{"compound": "Mg₃Pb₅S₇Se", "space_group": "R3m, No. 160", "system": "-0.8% (0001) biaxial strain", "method": "DFT-PBEsol", "E(ε) − E(0) [meV/atom]": 0.857, "half-trace of the in-plane stress tensor (compression negative) [GPa]": -0.700}
{"compound": "wurtzite InSb", "space_group": "P6₃mc, No. 186", "system": "+1% (112̄0) biaxial strain", "method": "DFT (LDA)", "E(ε) − E(0) [meV/atom]": 1.740, "half-trace of the in-plane stress tensor (compression negative) [GPa]": 0.849}
{"compound": "wurtzite InAs", "space_group": "P63mc", "system": "+1% biaxial strain in the (0001) plane", "method": "DFT-PBE", "E(ε) − E(0) [meV/atom]": 1.874, "half-trace of the in-plane stress tensor (compression negative) [GPa]": 1.034}
{"compound": "MgBeO₂", "space_group": "P3m1, No. 156", "system": "+1.5% strain applied along the [11̄00] axis", "method": "SevenNet-0 (machine-learned potential)", "E(ε) − E(0) [meV/atom]": 0.752, "uniaxial stress (+ tensile, − compressive) [GPa]": 1.554}